Computed values

Within DFT (PBEsol), Cl_Se in Cu2CdSnS2Se2 [Fmm2] (site fraction 1/8) is found to have a calculated energy gap between occupied and unoccupied states of 0.000 eV. B substituting for N (next to 4 Al) in WMoAl2N4 [P3m1] (1 in 16) was studied in r2SCAN+SOC, where its calculated energy gap between occupied and unoccupied states equals 0.000 eV. Ir_Zn (site 1 of 8) in ZnS [P3m1] (doped with 12.5% iridium) was studied in TASK, where its calculated energy gap between occupied and unoccupied states equals 0.000 eV. Within optB88-vdW, a neutral Bi-on-Cu antisite in Cs5CuBi2 [R-3m] (32-atom cell) (remark: doubtful: the moment doesn't fit the electron count, so bands are partly filled on this k-mesh) is found to have a calculated energy gap between occupied and unoccupied states of 0.000 eV. Mg_Li in Li2BaAs2 [I4/mmm] (site fraction 1/18) was studied in HSE06 hybrid DFT, where its calculated energy gap between occupied and unoccupied states equals 0.000 eV and its maximum spin magnetic moment on a single atom equals 0.027 μB. Sn_Sb (site 1 of 2) in FrRbSb3 [Fmmm] (site fraction 1/18) was studied in AM05 (remark: doubtful: the moment doesn't fit the electron count, so bands are partly filled on this k-mesh), where its calculated energy gap between occupied and unoccupied states equals 0.000 eV. N substituting for O (3-fold site) in MgNi4O8 [R-3m] (3.12% N) was studied in vdW-DF-cx, where its calculated energy gap between occupied and unoccupied states equals 0.000 eV. Within SOGGA11, Ga substituting for Pb (site 1 of 3) in Pb3CdSn2Se6 [P1] (1 in 6) is found to have a calculated energy gap between occupied and unoccupied states of 0.000 eV.